Pt2Cu3Ga2 [R3m] by SOGGA11 (remark: doubtful: it includes the strain energy of another functional's geometry) → formation energy -0.12 eV per atom
trigonal BAl3AsSb3 [P3m1] by PET-OMat-S (machine-learned potential) → formation energy 0.18 eV per atom
Be3HgZn3S7 [R3m] by HSE06 hybrid DFT → formation energy -0.85 eV per atom
orthorhombic ordered Cd0.75Hg0.25Se0.5Te0.5 [Amm2] by GAM (remark: doubtful: it includes the strain energy of another functional's geometry) → formation energy -0.32 eV per atom
tetragonal Nb2Co2GaBi [I-42d] by r2SCAN meta-GGA → formation energy -0.19 eV per atom
tetragonal SrCu2O4 [I41/a] by SCAN+rVV10 → formation energy -1.57 eV per atom
orthorhombic Co2NiAgAl4 [Pmm2] by r2SCAN meta-GGA (remark: doubtful) → formation energy -0.38 eV per atom
trigonal Ni5Cu4Sn2Sb [P3m1] by MACE-MPA-0 (machine-learned potential) → formation energy 0.01 eV per atom
Ni4Sn [R-3m] by HSE06 hybrid DFT (remark: doubtful) → formation energy 0.27 eV per atom
tetragonal FeCo2Ni [I-4m2] by HSE06 hybrid DFT (remark: doubtful: it includes the strain energy of another functional's geometry) → formation energy -0.10 eV per atom
trigonal Sr2Al2Te5 [P-3m1] by optB88-vdW (remark: doubtful: it includes the strain energy of another functional's geometry) → formation energy -1.05 eV per atom
Co5Pd2 [C2/m] by GGA-PBEsol → formation energy 0.08 eV per atom
orthorhombic ordered Cd0.75Hg0.25S0.75Se0.25 [Amm2] by r2SCAN meta-GGA → formation energy -0.63 eV per atom
rhombohedral WSi4C5 [R3m] by MACE-MPA-0 (machine-learned potential) → formation energy -0.10 eV per atom
Ge2RhSe2Te2 [C2/m] by mBEEF (remark: doubtful: it includes the strain energy of another functional's geometry) → formation energy -0.25 eV per atom
YCdAsO [P4/nmm] by MACE-MPA-0 (machine-learned potential) → formation energy -1.75 eV per atom
ScNbCu4Ga2 [P4/mmm] by GGA-PBEsol → formation energy -0.08 eV per atom
triclinic C10H8Br2F2Sb2Pt [P-1] by DFT-LDA (remark: doubtful: it includes the strain energy of another functional's geometry) → formation energy 0.05 eV per atom
MoReTe4 [P-6m2] by mBEEF (remark: doubtful: it includes the strain energy of another functional's geometry) → formation energy -0.02 eV per atom
hexagonal SrCuGa [P63/mmc] by PET-OMAD-S (machine-learned potential) → formation energy -0.26 eV per atom
triclinic C4H10Se [P1] by r2SCAN+D3(BJ) → formation energy -0.16 eV per atom
orthorhombic AgInS2 [Amm2] by optPBE-vdW (remark: doubtful: it includes the strain energy of another functional's geometry) → formation energy -0.43 eV per atom
trigonal Ir3NiGa2 [P-3m1] by PET-OMat-S (machine-learned potential) → formation energy -0.25 eV per atom
Ru4Co2PdNi [Amm2] by PET-OMat-S (machine-learned potential) → formation energy 0.18 eV per atom
tetragonal Ni5Au [P4/mmm] by GGA-PBEsol → formation energy 0.09 eV per atom
ScPd6Bi [P4/mmm] by DFT-LDA (remark: doubtful: it includes the strain energy of another functional's geometry) → formation energy -0.55 eV per atom
triclinic ordered Sr2Cu2Te0.5S0.5Se2 [P-1] by MACE-MPA-0 (machine-learned potential) → formation energy -1.13 eV per atom
tetragonal Mg2AuAlTe4 [I-42m] by SevenNet-0 (machine-learned potential) → formation energy -0.61 eV per atom
orthorhombic FeTe [Cmcm] by AM05 → formation energy 0.21 eV per atom
monoclinic K2Se5 [C2/m] by RPA@r2SCAN → formation energy -0.66 eV per atom
Sc2Si2O7 [P21/c] by r2SCAN meta-GGA → formation energy -3.47 eV per atom
triclinic NaLa2TlSe3S [P1] by GGA-PBEsol → formation energy -1.57 eV per atom